Simulation summary

Within r2SCAN+rVV10, the band of the Mo-O stretch of O bonded to Mo and Rh (one mode per cell) at the reacting site after the step MoO2Cl* → MoO2* + Cl* (earlier: MoO2Cl2 dissociates at its bond to Cl) on bare rhodium (111) substrate (in-plane cell area of 1.0 nm²) (remark: not checked against measurements; the product may have lower forms) is found to have an infrared intensity I_⊥ (per cell, field perpendicular to the surface plane) of 0.1 km/mol.

The band of the bend of OH bonded to Si (the higher in wavenumber of 2 such; one mode per cell) at the reacting site before the step O-H* + HfCl4 → O-HfCl3* + HCl on amorphous SiO2 with 4.1 OH/nm² (in-plane cell area of 1.5 nm²) was studied in rev-vdW-DF2 (remark: not checked against measurements; one small patch, and a learned potential made the glass), where its infrared intensity I_⊥ (per cell, field perpendicular to the surface plane) equals 12 km/mol.